Computed values

| Crystal | Space group | Method | Remark | Result |
|---|---|---|---|---|
| β-ytterbium borate | - | r2SCAN | 4f levels left out | calculated smallest valence-to-conduction band gap at the same k-point 6.359 eV |
| MgCu4P2 | P4_2/mnm, No. 136 | MACE-MPA-0 (machine-learned potential) | - | elastic constant C44 35.15 GPa; Hill-averaged Poisson ratio 0.355; longitudinal wave speed c_L in a polycrystal 5.037 km s⁻¹; transverse elastic wave velocity in the polycrystal 2.385 km s⁻¹; Debye temperature Θ_D from the average sound velocity 332.9 K |